Computed values

When the GeIrMgRu (110) surface (space group F-43m, cubic) (film thickness 6.4 Å) is calculated with r²SCAN, the average distance from each atom to its closest neighbor is 2.562 angstrom, the slab thickness between the outermost nuclei is 4.978 angstrom and the minimum nearest-neighbour distance is 2.496 angstrom.